Calculations on Cs₃Bi₇O₉Te₃ [P3̄, trigonal] with r2SCAN meta-GGA yield a computed lowest direct bandgap of 1.69 eV.
Calculations on Li₂ZnGeSe₂S₂ [Pmn2₁, orthorhombic] with HSE06 hybrid DFT yield a computed lowest direct bandgap of 3.07 eV and a computed band gap in the presence of spin-orbit coupling of 2.98 eV.
With HSE06 hybrid DFT, we obtain for the gallium aluminum arsenide GaAlAs₂ [Pna2₁, orthorhombic] a computed lowest direct bandgap of 1.98 eV and a computed band gap in the presence of spin-orbit coupling of 1.86 eV.
With HSE06 hybrid DFT, we obtain for Cd₂SeS [R3̄m, rhombohedral] a computed lowest direct bandgap of 0.76 eV and a computed band gap in the presence of spin-orbit coupling of 0.50 eV.
Calculations on the yttrium bismuth tin oxide YBiSn₂O₇ [Imma, orthorhombic] with r2SCANh yield a computed lowest direct bandgap of 4.19 eV, a computed band gap in the presence of spin-orbit coupling of 3.66 eV, a crystallographic density Dx of 7.47 g/cm3 and an energy relative to competing phases of 12 meV per atom.
Calculations on the yttrium silver sulfide YAgS₄ [P4/nbm, tetragonal] with HSE06 hybrid DFT yield a computed lowest direct bandgap of 2.31 eV and a computed band gap in the presence of spin-orbit coupling of 1.59 eV.
Calculations on Cs₄Ni₂Te₅S [Pm, monoclinic] with HSE06 hybrid DFT yield a computed lowest direct bandgap of 1.62 eV and a computed band gap in the presence of spin-orbit coupling of 1.46 eV.
Calculations on the hafnium zirconium oxide Hf₂ZrO₆ [P4₂/mnm, tetragonal] with HSE06 hybrid DFT yield a computed lowest direct bandgap of 5.47 eV.
Calculations on K₃TeF [Pm3̄m, cubic] with HSE06 hybrid DFT yield a computed lowest direct bandgap of 3.48 eV.
Calculations on antimony selenide [Pnma, orthorhombic] with HSE06+D3 yield a computed lowest direct bandgap of 1.36 eV, a computed band gap in the presence of spin-orbit coupling of 1.23 eV, a crystallographic density Dx of 6.22 g/cm3 and an energy relative to competing phases of -53 meV per atom. Experimentally, it has a smallest direct gap of 1.22 eV, a band gap of 1.2 eV (orthorhombic) and a density of 5.81 g/cm³ (300 K).
Calculations on praseodymium titanate [Fd3̄m, cubic] with HSE06 hybrid DFT (remark: 4f levels left out) yield a computed lowest direct bandgap of 4.45 eV.
Calculations on the magnesium hafnium tin selenide Mg₂HfSn₂Se₈ [P4₃, tetragonal] with HSE06 hybrid DFT yield a computed lowest direct bandgap of 1.54 eV.